With PBE0-D3(BJ)/SMD//B3LYP-D4, we obtain for the aqueous cleavage of the Zn-O bond of Zn(OH)(H2O)2-OSn(OH)3 (a cluster model of an oxide of In, Ga, Zn or Sn, such as IGZO or ITO) by HCl (3 further explicit waters, etchant at 1 mol/L, its parts already together, a path on which the metal first binds the new group) (remark: this method missed its lab check; includes the metal's uptake of water; the metal may hold too few waters; forms with a further bridge, which can be much lower, were left out) a Gibbs free energy of association of the separated reactants into the reactant complex at 25 °C of -122.5 kJ/mol, a ΔG of TS1 for Zn-Cl bond formation at 25 °C with respect to the separate reactants of -118.1 kJ/mol, a Gibbs free energy of the intermediate (bond intact, new non-water ligand on the metal) relative to the separated reactants at 25 °C of -143.7 kJ/mol and a free energy of the second transition state (Zn–O bond breaking) relative to the isolated reactants at 25 °C of -114.8 kJ/mol. Calculations on the aqueous cleavage of the Si-O bond of the silicon oxynitride cluster model Si(NH2)2(OH)-OSiH3 by HF with H3PO4 (3 further explicit waters, etchant at 1 mol/L, its parts already together, associative path) with r²SCAN-D4/SMD//B3LYP-D4 (remark: this method missed its lab check) yield a Gibbs free energy of association of the separated reactants into the reactant complex at 25 °C of -16.6 kJ/mol, a ΔG of the first intermediate (adduct) vs. separated reactants at 25 °C of -59.2 kJ/mol, a relative free energy of the second transition structure (H transfer) at 25 °C, with the sum of the isolated reactants set to zero of -59.3 kJ/mol, a ΔG of the second intermediate vs. separated reactants (adduct, 25 °C) of -87.3 kJ/mol, a free energy of the Si–O bond-forming transition state TS3 relative to the isolated reactants at 25 °C of -45.6 kJ/mol and a Gibbs energy of the third reaction intermediate (adduct) minus the summed Gibbs energies of the individual reactants at 25 °C of -78.9 kJ/mol. Calculations on the aqueous oxidation of the Si-Si bond of Si(OH)F-Si on an edge of a ten-atom cage cut from silicon and capped with H, as on a (100) face (a cluster model of silicon) by ClO⁻ (3 further explicit waters, etchant at 1 mol/L, multistep oxidation) with PBE0-D3(BJ)/SMD//B3LYP-D4 (remark: this method missed its lab check) yield a Gibbs free energy of association of the separated reactants into the reactant complex at 25 °C of 5.1 kJ/mol, a ΔG(INT) vs. separated reactants (adduct, 25 °C) of 10.3 kJ/mol, a Gibbs energy of the second transition state relative to the separated reactants (Si-O forms, Si-Si breaks and O-Cl breaks, 25 °C) of 18.0 kJ/mol and a relative Gibbs energy of the post-reaction complex (25 °C, separated reactants as zero) of -457.5 kJ/mol. With r²SCAN-D4/SMD//B3LYP-D4, we obtain for the HF-mediated oxidation of the Si-Si linkage of cluster SiH(SiH3)(OH)-SiH3 (silicon model) by peracetic acid in H2O (3 further explicit waters, etchant at 1 mol/L, its parts already together, multistep oxidation) (remark: this method missed its lab check) a Gibbs free energy of association of the separated reactants into the reactant complex at 25 °C of 12.2 kJ/mol, an activation free energy ΔG‡ from the isolated reactants to TS1 at 25 °C (H transfer with formation of the Si-O bond) of 52.6 kJ/mol, a ΔG(INT) vs. separated reactants (adduct, 25 °C) of 48.9 kJ/mol, a ΔG(25 °C) for separated reactants → TS2 (Si–Si and O–O cleavage with Si–O formation and H transfer) of 48.7 kJ/mol and a relative Gibbs energy of the post-reaction complex (25 °C, separated reactants as zero) of -499.8 kJ/mol. Calculations on the Ge-H bond cleavage of cluster Ge(SiH3)3-H (SiGe model) by OH⁻(aq) with N(CH3)4⁺(aq) (3 further explicit waters, etchant at 1 mol/L, its parts already together, direct path with no adduct) with LC-ωPBE-D3(BJ)/SMD//B3LYP-D4 (remark: this method missed its lab check) yield a Gibbs free energy of association of the separated reactants into the reactant complex at 25 °C of 27.0 kJ/mol, a ΔG(INT) relative to isolated reactants (bond cleaved, new group on central atom, T = 25 °C) of 120.1 kJ/mol and a relative Gibbs energy of the post-reaction complex (25 °C, separated reactants as zero) of 25.5 kJ/mol. With r²SCAN-D4/SMD//B3LYP-D4, we obtain for HF2⁻-mediated Al–N bond scission in the AlN model cluster Al(NH2)2(NH3)-NHAl(NH2)2(NH3) in water (3 further explicit waters, etchant at 1 mol/L, a path on which the metal first binds the new group) (remark: this method missed its lab check; includes the metal's uptake of water; the metal may hold too few waters; forms with a further bridge, which can be much lower, were left out) a Gibbs free energy of association of the separated reactants into the reactant complex at 25 °C of -205.5 kJ/mol, a ΔG of TS1 for Al-F bond formation at 25 °C with respect to the separate reactants of -176.3 kJ/mol, a Gibbs free energy of the intermediate (bond intact, new non-water ligand on the metal) relative to the separated reactants at 25 °C of -217.0 kJ/mol, a free energy of the second transition state (Al–N bond breaking) relative to the isolated reactants at 25 °C of -171.7 kJ/mol and a relative Gibbs energy of the post-reaction complex (25 °C, separated reactants as zero) of -238.2 kJ/mol. With PBE0-D3(BJ)/SMD//B3LYP-D4, we obtain for the aqueous cleavage of the Si-O bond of Si(CH3)2(OH)-OSiH3 (a cluster model of a low-k organosilicate) by two HF (3 further explicit waters, etchant at 1 mol/L, its parts already together, associative path) (remark: this method missed its lab check) a Gibbs free energy of association of the separated reactants into the reactant complex at 25 °C of 20.1 kJ/mol, a G(TS1) − ΣG(isolated reactants) at 25 °C (Si–F bond formation and 4 H transfers) of 79.5 kJ/mol, a ΔG(INT) vs. separated reactants (adduct, 25 °C) of 57.0 kJ/mol, a G(TS2) − ΣG(isolated reactants) for Si–O bond breaking with 2 H transfers at 25 °C of 80.1 kJ/mol and a relative Gibbs energy of the post-reaction complex (25 °C, separated reactants as zero) of 12.1 kJ/mol. Calculations on the oxidation of edge-site SiH-H at its Si-H bond on a Si₁₀ cage cluster capped with H (a model of the silicon (100) surface) by H2O2 in the presence of HF in water (3 further explicit waters, etchant at 1 mol/L, its parts already together, one-step oxidation) with ωB97M-V/C-PCM//B3LYP-D4 (remark: this method missed its lab check) yield a Gibbs free energy of association of the separated reactants into the reactant complex at 25 °C of 29.6 kJ/mol, a free energy barrier from the separated reactants at 25 °C for forming Si–O and H–O bonds and breaking Si–H and O–O bonds with transfer of 4 H of 146.9 kJ/mol and a relative Gibbs energy of the post-reaction complex (25 °C, separated reactants as zero) of -389.7 kJ/mol. Calculations on Ge–Si bond breaking mediated by two HF in the SiGe model compound Ge(SiH3)(OH)2-SiH3 in water (3 further explicit waters, etchant at 1 mol/L, its parts already together, direct path with no adduct) with ωB97M-V/SMD//B3LYP-D4 (remark: this method missed its lab check) yield a Gibbs free energy of association of the separated reactants into the reactant complex at 25 °C of 17.6 kJ/mol. Calculations on Si-Si bond cleavage in SiH(SiH3)2-SiH3 (a cluster model of silicon) by OH⁻ in aqueous solution (1 further explicit water, etchant at 1 mol/L, associative path) with LC-ωPBE-D3(BJ)/SMD//B3LYP-D4 (remark: this method missed its lab check; with so few waters the separated reactants lie too high, so the etchant seems too reactive) yield a Gibbs free energy of association of the separated reactants into the reactant complex at 25 °C of 29.1 kJ/mol, a ΔG of TS1 for Si-O bond formation at 25 °C with respect to the separate reactants of 40.9 kJ/mol, a ΔG of the first intermediate (adduct) vs. separated reactants at 25 °C of 22.7 kJ/mol, a Gibbs free energy of TS2 (Si–Si bond cleavage) relative to the separated reactants at 25 °C of 40.3 kJ/mol, a free energy of intermediate 2, with the bond cleaved and a new group on the centre, relative to the isolated reactants at 25 °C of 35.5 kJ/mol and a free energy of the H-transfer transition state TS3 relative to the isolated reactants at 25 °C of 35.5 kJ/mol. With ωB97M-V/SMD//B3LYP-D4, we obtain for the aqueous cleavage of the Si-As bond of SiF3-AsH2 (a cluster model of arsenic-doped silicon) by water (3 further explicit waters, in pure water, associative path) (remark: this method missed its lab check) a Gibbs free energy of association of the separated reactants into the reactant complex at 25 °C of 28.6 kJ/mol, a ΔG of the first intermediate (adduct) vs. separated reactants at 25 °C of 18.7 kJ/mol, a ΔG of the second intermediate vs. separated reactants (adduct, 25 °C) of 20.6 kJ/mol, a ΔG‡(TS3) relative to separated reactants (Si–As scission + 2 H transfers, 25 °C) of 55.5 kJ/mol and a relative Gibbs energy of the post-reaction complex (25 °C, separated reactants as zero) of -54.8 kJ/mol. With LC-ωPBE-D3(BJ)/SMD//B3LYP-D4, we obtain for Si-N scission by HO2⁻(aq) (no O-O scission in the anion, SiCN modeled as the cluster Si(CH3)2(NH2)-NHSiH3) (3 further explicit waters, etchant at 1 mol/L, associative path) (remark: this method missed its lab check) a Gibbs free energy of association of the separated reactants into the reactant complex at 25 °C of 12.7 kJ/mol, a ΔG of TS1 for Si-O bond formation at 25 °C with respect to the separate reactants of 69.8 kJ/mol, a ΔG(INT) vs. separated reactants (adduct, 25 °C) of 58.9 kJ/mol, a ΔG_TS2 (Si-N breaking + H transfer, T = 25 °C, relative to the free reactants) of 80.6 kJ/mol and a relative Gibbs energy of the post-reaction complex (25 °C, separated reactants as zero) of 2.9 kJ/mol. Calculations on Ge–Ge bond cleavage in GeH(GeH3)(OH)-GeH3 (Ge cluster model) by H2O, assisted by NH3, in aqueous solution (3 further explicit waters, etchant at 1 mol/L, associative path) with LC-ωPBE-D3(BJ)/SMD//B3LYP-D4 (remark: this method missed its lab check) yield a Gibbs free energy of association of the separated reactants into the reactant complex at 25 °C of 17.2 kJ/mol, a ΔG of the first intermediate (adduct) vs. separated reactants at 25 °C of 57.1 kJ/mol, a Gibbs free energy of TS2 (Ge–Ge bond cleavage) relative to the separated reactants at 25 °C of 115.6 kJ/mol, a free energy of intermediate 2, with the bond cleaved and a new group on the centre, relative to the isolated reactants at 25 °C of 98.1 kJ/mol, a free energy of the H-transfer transition state TS3 relative to the isolated reactants at 25 °C of 118.1 kJ/mol and a relative Gibbs energy of the post-reaction complex (25 °C, separated reactants as zero) of 13.0 kJ/mol. With ωB97M-V/C-PCM//B3LYP-D4, we obtain for rupture of the Si–N linkage of Si(CH3)3-NHSiH3 (a molecular model of SiCN) on attack by HF together with HCl in water (3 further explicit waters, etchant at 1 mol/L, its parts already together, direct path with no adduct) (remark: this method missed its lab check) a Gibbs free energy of association of the separated reactants into the reactant complex at 25 °C of -17.5 kJ/mol, a Gibbs energy of activation Δ‡G with respect to the separate reactants (Si-F forms as Si-N breaks, transfer of 2 H, T = 25 °C) of 21.1 kJ/mol and a relative Gibbs energy of the post-reaction complex (25 °C, separated reactants as zero) of -69.8 kJ/mol. With ωB97M-V/SMD//B3LYP-D4, we obtain for aqueous In-O scission with HF as the etching species (InF2(H2O)-OIn(OH)2(H2O) cluster for In2O3) (3 further explicit waters, etchant at 1 mol/L, a path on which the metal first binds the new group) (remark: this method missed its lab check; includes the metal's uptake of water; the metal may hold too few waters; forms with a further bridge, which can be much lower, were left out) a Gibbs free energy of association of the separated reactants into the reactant complex at 25 °C of -86.4 kJ/mol, a ΔG of TS1 for In-F bond formation at 25 °C with respect to the separate reactants of -52.6 kJ/mol and a relative Gibbs energy of the post-reaction complex (25 °C, separated reactants as zero) of -71.8 kJ/mol. With r²SCAN-D4/SMD//B3LYP-D4, we obtain for OH⁻-mediated Al–P bond scission in the AlP model cluster Al(OH)2(H2O)-PH2 in water (3 further explicit waters, etchant at 1 mol/L, hydrolysis) (remark: this method missed its lab check; includes the metal's uptake of water; the metal may hold too few waters) a Gibbs free energy of association of the separated reactants into the reactant complex at 25 °C of -70.8 kJ/mol, a G(TS1) − G(separated reactants) for Al–P scission at 25 °C of -39.7 kJ/mol, a ΔG(INT) relative to reactants at infinite separation, bond broken, no new group other than water on the metal, 25 °C of -68.4 kJ/mol and a relative Gibbs energy of the post-reaction complex (25 °C, separated reactants as zero) of -138.6 kJ/mol. Calculations on aqueous Zr-O scission with HCl as the etching species (ZrF3-OZr(OH)3 cluster for ZrO2) (3 further explicit waters, etchant at 1 mol/L, its parts already together, a path on which the metal first binds the new group) with r²SCAN-D4/SMD//B3LYP-D4 (remark: this method missed its lab check; includes the metal's uptake of water; the metal may hold too few waters; forms with a further bridge, which can be much lower, were left out) yield a Gibbs free energy of association of the separated reactants into the reactant complex at 25 °C of -102.1 kJ/mol. With r²SCAN-D4/SMD//B3LYP-D4, we obtain for OH⁻-mediated Si–O bond scission in the SiO2 model cluster Si(OSiH3)(OH)2-OSiH3 in water (no further explicit waters, etchant at 1 mol/L, associative path) (remark: this method missed its lab check; with so few waters the separated reactants lie too high, so the etchant seems too reactive) a Gibbs free energy of association of the separated reactants into the reactant complex at 25 °C of -62.4 kJ/mol, an activation free energy ΔG‡ from the isolated reactants to TS1 at 25 °C (H transfer with formation of the Si-O bond) of -3.8 kJ/mol, a ΔG(INT) vs. separated reactants (adduct, 25 °C) of -57.3 kJ/mol, a free energy of the second transition state (Si–O bond breaking) relative to the isolated reactants at 25 °C of -32.8 kJ/mol and a relative Gibbs energy of the post-reaction complex (25 °C, separated reactants as zero) of -57.6 kJ/mol. With ωB97M-V/SMD//B3LYP-D4, we obtain for the aqueous cleavage of the Si-H bond of Si(OSiH3)2(SiH3)-H (a cluster model of silicon's native oxide) by F⁻ with NH4⁺ (3 further explicit waters, etchant at 1 mol/L, its parts already together, associative path) (remark: this method missed its lab check) a Gibbs free energy of association of the separated reactants into the reactant complex at 25 °C of 19.3 kJ/mol, a ΔG of TS1 for Si-F bond formation at 25 °C with respect to the separate reactants of 39.2 kJ/mol, a ΔG(INT) vs. separated reactants (adduct, 25 °C) of 22.5 kJ/mol, a Gibbs energy of the second transition state relative to the separated reactants (Si-N forms, Si-H breaks and H transfer, 25 °C) of 63.0 kJ/mol and a relative Gibbs energy of the post-reaction complex (25 °C, separated reactants as zero) of -67.4 kJ/mol. Calculations on Si-Si bond scission by HF(aq) in SiF3-Si(SiH3)2GeH3 (a molecular model of SiGe) (3 further explicit waters, etchant at 1 mol/L, associative path) with ωB97M-V/C-PCM//B3LYP-D4 (remark: this method missed its lab check) yield a Gibbs free energy of association of the separated reactants into the reactant complex at 25 °C of 38.7 kJ/mol, a ΔG of the first intermediate (adduct) vs. separated reactants at 25 °C of 27.5 kJ/mol, a ΔG(separated reactants → transition state 2) for forming the Si–O bond at 25 °C of 67.5 kJ/mol, a ΔG of the second intermediate vs. separated reactants (adduct, 25 °C) of 55.7 kJ/mol, a Gibbs energy of the third transition state relative to the separated reactants (Si-Si breaks and H transfer, 25 °C) of 112.9 kJ/mol and a relative Gibbs energy of the post-reaction complex (25 °C, separated reactants as zero) of -74.8 kJ/mol. With r²SCAN-D4/SMD//B3LYP-D4, we obtain for the aqueous reaction between the NH2O⁻ anion and SiF3-H that breaks the Si–H bond (3 further explicit waters, etchant at 1 mol/L, associative path) (remark: this method missed its lab check) a Gibbs free energy of association of the separated reactants into the reactant complex at 25 °C of 32.2 kJ/mol, a ΔG of the first intermediate (adduct) vs. separated reactants at 25 °C of -68.1 kJ/mol, a ΔG(separated reactants → transition state 2) for forming the Si–O bond at 25 °C of -48.5 kJ/mol, a ΔG of the second intermediate vs. separated reactants (adduct, 25 °C) of -49.6 kJ/mol, a free energy of the H-transfer transition state TS3 relative to the isolated reactants at 25 °C of -54.3 kJ/mol and a Gibbs energy of the third reaction intermediate (adduct) minus the summed Gibbs energies of the individual reactants at 25 °C of -65.1 kJ/mol. With LC-ωPBE-D3(BJ)/SMD//B3LYP-D4, we obtain for F⁻ attack on a Sn(OH)F2-OSn(OH)3 cluster representing SnO2 with Sn–O bond rupture in aqueous medium (3 further explicit waters, etchant at 1 mol/L, a path on which the metal first binds the new group) (remark: this method missed its lab check; includes the metal's uptake of water; the metal may hold too few waters; forms with a further bridge, which can be much lower, were left out) a Gibbs free energy of association of the separated reactants into the reactant complex at 25 °C of -124.8 kJ/mol, a Gibbs free energy of the intermediate (bond intact, new non-water ligand on the metal) relative to the separated reactants at 25 °C of -169.7 kJ/mol, a free energy of the second transition state (Sn–O bond breaking) relative to the isolated reactants at 25 °C of -98.6 kJ/mol and a relative Gibbs energy of the post-reaction complex (25 °C, separated reactants as zero) of -127.3 kJ/mol. Calculations on the solution-phase Si-Si bond oxidation of SiH(SiH3)2-SiH3 (Si cluster model, oxidizer: H2O2, solvent: water) (4 further explicit waters, etchant at 1 mol/L, multistep oxidation) with LC-ωPBE-D3(BJ)/SMD//B3LYP-D4 (remark: this method missed its lab check) yield a Gibbs free energy of association of the separated reactants into the reactant complex at 25 °C of 30.4 kJ/mol, a ΔG of the pre-cleavage intermediate measured from the separated reactants at 25 °C of 103.7 kJ/mol, a Gibbs energy at 25 °C of the 2nd TS (forming bond Si–O, breaking bonds Si–Si and O–O, 2 hydrogen transfers) minus that of the separated reactants of 157.3 kJ/mol and a relative Gibbs energy of the post-reaction complex (25 °C, separated reactants as zero) of -444.8 kJ/mol. With ωB97M-V/SMD//B3LYP-D4, we obtain for the aqueous reaction of water with the SiO2 model cluster Si(OSiH3)(OH)2-OSiH3 that breaks the Si–O bond (6 further explicit waters, in pure water, associative path) (remark: this method missed its lab check) a Gibbs free energy of association of the separated reactants into the reactant complex at 25 °C of 11.5 kJ/mol, a ΔG of the first intermediate (adduct) vs. separated reactants at 25 °C of 75.9 kJ/mol, a relative free energy of the second transition structure (H transfer) at 25 °C, with the sum of the isolated reactants set to zero of 76.8 kJ/mol, a ΔG of the second intermediate vs. separated reactants (adduct, 25 °C) of 70.9 kJ/mol and a relative Gibbs energy of the post-reaction complex (25 °C, separated reactants as zero) of 25.9 kJ/mol. With ωB97M-V/C-PCM//B3LYP-D4, we obtain for the aqueous oxidation of the Si-Si bond of Si(SiH3)F2-SiH3 (a cluster model of silicon) by H2O2 (1 further explicit water, etchant at 1 mol/L, multistep oxidation) (remark: this method missed its lab check) a Gibbs free energy of association of the separated reactants into the reactant complex at 25 °C of 24.1 kJ/mol, a ΔG of TS1 for Si-O bond formation at 25 °C with respect to the separate reactants of 78.8 kJ/mol, a ΔG of the first intermediate (adduct) vs. separated reactants at 25 °C of 72.0 kJ/mol, a relative free energy of the second transition structure (H transfer) at 25 °C, with the sum of the isolated reactants set to zero of 117.1 kJ/mol, a ΔG of the second intermediate vs. separated reactants (adduct, 25 °C) of 87.0 kJ/mol and a relative Gibbs energy of the post-reaction complex (25 °C, separated reactants as zero) of -535.7 kJ/mol. With PBE0-D3(BJ)/SMD//B3LYP-D4, we obtain for the wet-etch step in which H2O2 cleaves the Al-N bond of Al(NH2)2(NH3)-NHAl(NH2)2(NH3), a cluster representing AlN, in water without breaking its own O-O bond (3 further explicit waters, etchant at 1 mol/L, a path on which the metal first binds the new group) (remark: this method missed its lab check; includes the metal's uptake of water; the metal may hold too few waters; forms with a further bridge, which can be much lower, were left out) a Gibbs free energy of association of the separated reactants into the reactant complex at 25 °C of -214.4 kJ/mol, a ΔG of TS1 for Al-O bond formation at 25 °C with respect to the separate reactants of -174.8 kJ/mol, a Gibbs free energy of the intermediate (bond intact, new non-water ligand on the metal) relative to the separated reactants at 25 °C of -219.7 kJ/mol, a free energy of the second transition state (Al–N bond breaking) relative to the isolated reactants at 25 °C of -176.3 kJ/mol and a relative Gibbs energy of the post-reaction complex (25 °C, separated reactants as zero) of -223.1 kJ/mol. With LC-ωPBE-D3(BJ)/SMD//B3LYP-D4, we obtain for aqueous In-P scission with HF as the etching species (In(OH)2(H2O)-PH2 cluster for InP) (1 further explicit water, etchant at 1 mol/L, a path on which the metal first binds the new group) (remark: this method missed its lab check; includes the metal's uptake of water; the metal may hold too few waters) a Gibbs free energy of association of the separated reactants into the reactant complex at 25 °C of -12.9 kJ/mol, a free energy of TS1 (H transfer) relative to isolated reactants at 25 °C of 52.5 kJ/mol, a free energy of the first intermediate with respect to the isolated reactants, bond intact and no new non-aqua group on the metal, 25 °C of 18.4 kJ/mol, a ΔG(separated reactants → transition state 2) for forming the In–F bond at 25 °C of 46.5 kJ/mol, a Gibbs free energy of the second intermediate (bond intact, new non-water ligand on the metal) relative to the separated reactants at 25 °C of 1.7 kJ/mol and a free energy at 25 °C of the third activated complex (cleavage of the In-P bond) with the separated reactants taken as zero of 8.4 kJ/mol. With r²SCAN-D4/SMD//B3LYP-D4, we obtain for aqueous Ge-Si scission with HF as the etching species (GeH2(SiH3)-SiH3 cluster for SiGe) (6 further explicit waters, etchant at 1 mol/L, direct path with no adduct) (remark: this method missed its lab check) a Gibbs free energy of association of the separated reactants into the reactant complex at 25 °C of 25.9 kJ/mol, a ΔG‡ relative to separated reactants (Ge-F forming, Ge-Si breaking, H transfer, 25 °C) of 165.3 kJ/mol and a relative Gibbs energy of the post-reaction complex (25 °C, separated reactants as zero) of 38.8 kJ/mol. With PBE0-D3(BJ)/SMD//B3LYP-D4, we obtain for Si–O bond breaking mediated by two HF in the SiO2 model compound Si(OSiH3)3-OSiH3 in water (3 further explicit waters, etchant at 1 mol/L, its parts already together, associative path) (remark: this method missed its lab check) a Gibbs free energy of association of the separated reactants into the reactant complex at 25 °C of 33.5 kJ/mol, an activation free energy ΔG‡ from the isolated reactants to TS1 at 25 °C (H transfer with formation of the Si-F bond) of 75.5 kJ/mol, a ΔG of the first intermediate (adduct) vs. separated reactants at 25 °C of 67.2 kJ/mol, a ΔG of the second intermediate vs. separated reactants (adduct, 25 °C) of 60.5 kJ/mol, a Gibbs energy of the third reaction intermediate (adduct) minus the summed Gibbs energies of the individual reactants at 25 °C of 62.2 kJ/mol and a free energy at 25 °C of the third activated complex (cleavage of the Si-O bond) with the separated reactants taken as zero of 64.2 kJ/mol. Calculations on the scission of the germanium–oxygen bond in Ge(OH)3-OSiH3 (a molecular model for the oxide of SiGe) by H3PO4 in water (6 further explicit waters, etchant at 1 mol/L, associative path) with r²SCAN-D4/SMD//B3LYP-D4 (remark: this method missed its lab check) yield a Gibbs free energy of association of the separated reactants into the reactant complex at 25 °C of 14.1 kJ/mol, a ΔG of TS1 for Ge-O bond formation at 25 °C with respect to the separate reactants of 40.1 kJ/mol, a ΔG of the first intermediate (adduct) vs. separated reactants at 25 °C of 16.0 kJ/mol, a relative free energy of the second transition structure (H transfer) at 25 °C, with the sum of the isolated reactants set to zero of 29.3 kJ/mol, a ΔG of the second intermediate vs. separated reactants (adduct, 25 °C) of 31.9 kJ/mol and a free energy at 25 °C of the third activated complex (cleavage of the Ge-O bond) with the separated reactants taken as zero of 43.4 kJ/mol. Calculations on aqueous Mo-O scission with HF as the etching species (MoO2(OH)-OMoO2OH cluster for MoO3) (1 further explicit water, etchant at 1 mol/L, a path on which the metal first binds the new group) with r²SCAN-D4/SMD//B3LYP-D4 (remark: this method missed its lab check; includes the metal's uptake of water; the metal may hold too few waters; forms with a further bridge, which can be much lower, were left out) yield a Gibbs free energy of association of the separated reactants into the reactant complex at 25 °C of 11.2 kJ/mol, an activation free energy ΔG‡ from the isolated reactants to TS1 at 25 °C (H transfer with formation of the Mo-F bond) of 22.6 kJ/mol, a Gibbs free energy of the intermediate (bond intact, new non-water ligand on the metal) relative to the separated reactants at 25 °C of -24.5 kJ/mol and a relative Gibbs energy of the post-reaction complex (25 °C, separated reactants as zero) of 16.8 kJ/mol. Calculations on HF2⁻-mediated Ti–O bond scission in the TiO2 model cluster Ti(OH)3-OTi(OH)3 in water (4 further explicit waters, etchant at 1 mol/L, a path on which the metal first binds the new group) with LC-ωPBE-D3(BJ)/SMD//B3LYP-D4 (remark: this method missed its lab check; includes the metal's uptake of water; the metal may hold too few waters; forms with a further bridge, which can be much lower, were left out) yield a Gibbs free energy of association of the separated reactants into the reactant complex at 25 °C of -1.4 kJ/mol, a ΔG of TS1 for Ti-F bond formation at 25 °C with respect to the separate reactants of 3.8 kJ/mol, a Gibbs free energy at 25 °C of intermediate Int1 (after the metal binds a new ligand other than water, before bond cleavage) referenced to the infinitely separated reactants of -31.3 kJ/mol, a ΔG(separated reactants → transition state 2) for forming the Ti–F bond at 25 °C of -12.5 kJ/mol, a Gibbs free energy of the second intermediate (bond intact, new non-water ligand on the metal) relative to the separated reactants at 25 °C of -53.8 kJ/mol and a free energy at 25 °C of the third activated complex (cleavage of the Ti-O bond) with the separated reactants taken as zero of -18.3 kJ/mol.